formula & space group & system & functional & calculated energy band gap [eV] \\
\hline
Cs2PdI6 & I4/mmm & +1% biaxial strain parallel to (001) & HSE06@PBE & 0.86 \\